Simulation summary

hexagonal ZnO(10-10) grown on orthorhombic FeP<sub>2</sub>(010) / r2SCAN+rVV10 / interface separation energy 1.07 J/m2 / minimum distance across the interface d<sub>min</sub> 1.59 Å / interface dipole Δ -0.856 eV
rhombohedral CaPdF<sub>6</sub>(10-11) grown on tetragonal ZnP<sub>2</sub>(001) / r2SCAN+rVV10 / interface separation energy 1.51 J/m2 / minimum distance across the interface d<sub>min</sub> 1.59 Å / interface dipole Δ 1.67 eV
cubic Ge(111) grown on cubic Mg<sub>2</sub>Sn(111) / r2SCAN+rVV10 / interface separation energy 1.15 J/m2 / minimum distance across the interface d<sub>min</sub> 2.66 Å / interface dipole Δ 1.58 eV
cubic HfRu(110) grown on cubic BN(110) / r2SCAN+rVV10 (remark: this method failed a lab check: work of separation) / interface separation energy 3.06 J/m2
hexagonal Ti<sub>3</sub>AlC<sub>2</sub>(0001) grown on cubic Li<sub>3</sub>Sb(111) / r2SCAN+rVV10 (remark: this method failed a lab check: work of separation) / interface separation energy 1.55 J/m2
R-3m Sb2Te3(0001) on P42/n Ag4SiO4(101) / r2SCAN+rVV10 / interface separation energy 0.758 J/m2 / minimum distance across the interface d<sub>min</sub> 2.68 Å / interface dipole Δ -0.494 eV
cubic KCl(100) grown on orthorhombic GeS(100) / r2SCAN+rVV10 / interface separation energy 0.293 J/m2 / minimum distance across the interface d<sub>min</sub> 3.18 Å / interface dipole Δ -0.459 eV
cubic Ir(111) grown on hexagonal Zr<sub>5</sub>Si<sub>3</sub>(0001) / r2SCAN+rVV10 / interface separation energy 4.62 J/m2 / minimum distance across the interface d<sub>min</sub> 2.33 Å / work function of Ir minus that of Zr<sub>5</sub>Si<sub>3</sub> 1.59 eV
orthorhombic TlI(010) grown on 4H SiC(10-10) / r2SCAN+rVV10 / interface separation energy 0.771 J/m2 / minimum distance across the interface d<sub>min</sub> 2.40 Å / interface dipole Δ -0.694 eV
P-3m1 Sc2C(0001) on P42/mnm Ti2N(111), fit 2 / r2SCAN+rVV10 / interface separation energy 2.91 J/m2 / minimum distance across the interface d<sub>min</sub> 2.10 Å / work function of Sc<sub>2</sub>C minus that of Ti<sub>2</sub>N 0.116 eV
Mo(110) on a ZrO<sub>2</sub>(100) (polar orthorhombic hafnia structure) substrate / r2SCAN+rVV10 (remark: this method failed a lab check: a work of adhesion's change between two substrates) / work of interfacial separation per unit area 2.21 J/m2 / work of adhesion W<sub>ad</sub> (at most 2γ_metal) 2.21 J/m2 / contact angle (CA) 110 deg
hexagonal La(0001) grown on orthorhombic AlGaN<sub>2</sub>(010) [wurtzite (10-10)] / r2SCAN+rVV10 (remark: this method failed a lab check: work of separation) / interface separation energy 2.59 J/m2
cubic BaNbO<sub>3</sub>(100) grown on cubic Co(100) / r2SCAN+rVV10 / interface separation energy 2.49 J/m2 / minimum distance across the interface d<sub>min</sub> 2.53 Å / work function of BaNbO<sub>3</sub> minus that of Co -2.33 eV
cubic TaN(100) grown on cubic KCl(100) / r2SCAN+rVV10 (remark: this method failed a lab check: work of separation) / interface separation energy 0.464 J/m2
P63mc AlN(11-20) on F-43m BN(110) / r2SCAN+rVV10 / interface separation energy 1.27 J/m2 / minimum distance across the interface d<sub>min</sub> 1.44 Å / interface dipole Δ -1.16 eV
cubic LiF(100) grown on cubic ZnS(100), lattice match 2 / r2SCAN+rVV10 / interface separation energy 0.442 J/m2 / minimum distance across the interface d<sub>min</sub> 2.15 Å / interface dipole Δ -1.11 eV
tetragonal CuAlTe<sub>2</sub>(001) grown on tetragonal AgGaS<sub>2</sub>(101) / r2SCAN+rVV10 / interface separation energy 0.675 J/m2 / minimum distance across the interface d<sub>min</sub> 2.32 Å / interface dipole Δ 0.698 eV
Pm-3m KTaO3(110) on Pm-3m UO3(110), fit 2 / r2SCAN+rVV10 / interface separation energy 2.11 J/m2 / minimum distance across the interface d<sub>min</sub> 2.04 Å / interface dipole Δ 0.0262 eV
orthorhombic CuSbS<sub>2</sub>(001) grown on monoclinic LuNbO<sub>4</sub>(110) / r2SCAN+rVV10 / interface separation energy 0.830 J/m2 / minimum distance across the interface d<sub>min</sub> 2.16 Å / interface dipole Δ 0.957 eV
cubic BaF<sub>2</sub>(110) grown on orthorhombic CaPtO<sub>3</sub>(110) / r2SCAN+rVV10 / interface separation energy 1.01 J/m2 / minimum distance across the interface d<sub>min</sub> 2.07 Å / interface dipole Δ -1.91 eV
cubic LaRu<sub>2</sub>(100) grown on cubic SrO(100) / r2SCAN+rVV10 (remark: this method failed a lab check: work of separation) / interface separation energy 1.74 J/m2
cubic SnTe(100) grown on cubic CaTe(100) / r2SCAN+rVV10 / interface separation energy 0.718 J/m2 / minimum distance across the interface d<sub>min</sub> 3.20 Å / interface dipole Δ 0.537 eV
V(110) on an Al<sub>2</sub>O<sub>3</sub>(0001) (corundum structure) substrate / r2SCAN+rVV10 (remark: this method failed a lab check: a work of adhesion's change between two substrates) / work of interfacial separation per unit area 2.00 J/m2 / work of adhesion W<sub>ad</sub> (at most 2γ_metal) 2.00 J/m2 / contact angle (CA) 108 deg
Ta(110) on CaTiO3(100) (orthorhombic perovskite structure) / r2SCAN+rVV10 (remark: this method failed a lab check: a work of adhesion's change between two substrates) / work of interfacial separation per unit area 2.22 J/m2 / work of adhesion W<sub>ad</sub> (at most 2γ_metal) 2.22 J/m2 / contact angle (CA) 103 deg